DFT results

formula	space group	system	functional	V/N [Å^3/atom]
O12Sr4TiZr3	#123	under 2 GPa pressure	r2SCAN	13.6
AgBSe2	#122	-	PBEsol+D3(BJ)	18.0
nitrogen	#71	-	MACE-MPA-0+D3(BJ) (machine-learned potential)	23.2
CdI3Na	#148	-1% (0001) biaxial strain	HSE06	36.8